{"compound": "InAl3N3Sb", "space_group": "Pm", "method": "rMS-RPBEl", "heat of formation [eV/atom]": -0.4}
{"compound": "CsHSe", "space_group": "P2₁/m", "method": "DFT-LDA", "remark": "doubtful: it includes the strain energy of another functional's geometry", "heat of formation [eV/atom]": -0.7, "experimental value": "CsHSe (Pm-3m): formation enthalpy = -36.7 kcal/mol (298 K)"}
{"compound": "TiNbWN₃", "space_group": "Cm", "method": "HSE06 hybrid DFT", "remark": "doubtful: it includes the strain energy of another functional's geometry", "heat of formation [eV/atom]": -1.2}
{"compound": "Ge3Si", "space_group": "P3m1", "method": "TM", "heat of formation [eV/atom]": 0.0}
{"compound": "Bi₂Se₂Te", "space_group": "Immm", "method": "r2SCAN meta-GGA", "heat of formation [eV/atom]": -0.3, "experimental value": "Bi2Se2Te (R-3m): formation enthalpy = -128 kJ/mol"}
{"compound": "Hf₂SnS₄TeSe", "space_group": "Cm", "method": "rVV10", "heat of formation [eV/atom]": -1.1}
{"compound": "MgZn₂C₃N₆", "space_group": "C2/m", "method": "PET-MAD-S 1.6 (machine-learned potential)", "heat of formation [eV/atom]": -0.4}
{"compound": "ordered Ga₁.₅Al₀.₅P₀.₅As₀.₅Bi", "space_group": "Pmm2", "method": "BEEF-vdW", "heat of formation [eV/atom]": -0.1}
{"compound": "alpha-Sr2VO4", "space_group": "I4/mmm", "method": "r2SCAN meta-GGA", "heat of formation [eV/atom]": -3.0}
{"compound": "Ba₂Sr₂As₂O", "space_group": "I4/mmm", "method": "DFT (PBEsol)", "heat of formation [eV/atom]": -1.7}
{"compound": "Ba₂SrPbS₄", "space_group": "P2/m", "method": "PET-MAD-S 1.6 (machine-learned potential)", "heat of formation [eV/atom]": -2.0}
{"compound": "ordered Ga₀.₈Al₀.₂As₀.₄Sb₀.₆", "space_group": "Imm2", "method": "DFT (PBEsol)", "heat of formation [eV/atom]": -0.2}
{"compound": "Nb₃Rh", "space_group": "Fm3̄m", "method": "HSE06 hybrid DFT", "heat of formation [eV/atom]": -0.3}
{"compound": "AgAl₇", "space_group": "Cmmm", "method": "HSE06 hybrid DFT", "remark": "doubtful: it includes the strain energy of another functional's geometry", "heat of formation [eV/atom]": 0.0}
{"compound": "LaRu₃B₂", "space_group": "P6/mmm", "method": "r2SCAN meta-GGA", "heat of formation [eV/atom]": -0.4}
{"compound": "ordered Cd₀.₂₅Hg₀.₂₅Zn₀.₅Te₀.₂₅Se₀.₇₅", "space_group": "Cm", "method": "MACE-MPA-0+D3(BJ) (machine-learned potential)", "heat of formation [eV/atom]": -0.5}
{"compound": "ordered BaZn₂Al₀.₅Ga₀.₅Sn", "space_group": "Amm2", "method": "HSE06 hybrid DFT", "heat of formation [eV/atom]": -0.4}
{"compound": "In₂AlPAs₂", "space_group": "Cm", "method": "HSE06 hybrid DFT", "heat of formation [eV/atom]": -0.4}
{"compound": "CdMnP", "space_group": "P4/nmm", "method": "r2SCAN meta-GGA", "heat of formation [eV/atom]": -0.2}
{"compound": "ScTiNO₂", "space_group": "I2₁2₁2₁", "method": "HSE06 hybrid DFT", "heat of formation [eV/atom]": -2.8}
{"compound": "CdSiAs₂", "space_group": "P4̄m2", "method": "HSE06 hybrid DFT", "remark": "doubtful: it includes the strain energy of another functional's geometry", "heat of formation [eV/atom]": -0.1, "experimental value": "CdSiAs2 (I-42d): formation enthalpy = -74.5 kJ/mol"}
{"compound": "ErSeF", "space_group": "P4/nmm", "method": "DFT (PBEsol)", "heat of formation [eV/atom]": -2.7}
{"compound": "ZnBiP", "space_group": "I2₁2₁2₁", "method": "r2SCAN meta-GGA", "heat of formation [eV/atom]": 0.0}
{"compound": "Sr₂Ir", "space_group": "Fm3̄m", "method": "PET-OMAD-S (machine-learned potential)", "heat of formation [eV/atom]": 0.0}